Crystal, Case, Theory, QTAIM charge of the Ce atom with the defect in the +1 charge state [e], QTAIM charge of the Ce atom with the defect in the 0 charge state [e]
InP, Ce_In center, r2SCAN+rVV10, 1.73, 1.65